First-principles data

Within DFT-HSE06, P substituting for O in alpha-PbO2-type SnO2 (1 in 16) (remark: doubtful: it includes the strain energy of another functional's geometry) is found to have a substitution energy of 6.27 eV.
Within optB88-vdW, Bi substituting for Nb (site 5 of 5) in Nb5CrCN5 (Pm) (1 in 10) (remark: not the ground state; doubtful: it includes the strain energy of another functional's geometry) is found to have a substitution energy of 5.75 eV.
Within MACE-MPA-0 (machine-learned potential), Sb substituting for Al in β1-Cu3Al (Fm-3m, #225) (1 in 8) is found to have a substitution energy of 1.43 eV.
Fe substituting for In in InGaZnO4 (R3m, #160) (1 in 4) was studied in DFT-PBEsol, where its substitution energy equals 1.73 eV.
Within DFT-HSE06, Ge substituting for Ga (5-fold site) in ScPdGa4 (P21/m) (1 in 16) is found to have a substitution energy of 0.57 eV.
Within AM05, Mo substituting for W in VW2CN2 (P-6m2, #187) (1 in 8) (remark: doubtful: it includes the strain energy of another functional's geometry) is found to have a substitution energy of -0.16 eV.
Within DFT-r2SCAN, Sn substituting for Sb (site 2 of 3) in Ge2BiSb3Te8 (Cm, #8) (1 in 9) (remark: doubtful: it includes the strain energy of another functional's geometry) is found to have a substitution energy of -0.24 eV.
Pb substituting for Ga (next to 8 Ga and 4 Nb) in TiNbGa6 (P4/mmm) (1 in 24) was studied in PET-MAD-S 1.6 (machine-learned potential), where its substitution energy equals 2.08 eV.
P substituting for Te in Pt2Te (P63/mmc) (1 in 8) was studied in vdW-DF3-opt1, where its substitution energy equals -0.21 eV.
B substituting for Ga in β-GaSe (1 in 16) was studied in rVV10, where its substitution energy equals 1.76 eV.
Within DFT-PBEsol, Ga substituting for Hg in ordered Cs0.5Rb0.5Cd0.5Hg0.5Sb (P3m1, #156) (1 in 4) (remark: doubtful: this method may have relaxed the cell to another structure than the given one) is found to have a substitution energy of 0.57 eV.
Cd substituting for Al (site 1 of 2) in In3AlAs4 (Pm) (1 in 4) was studied in MACE-MPA-0 (machine-learned potential), where its substitution energy equals 0.48 eV.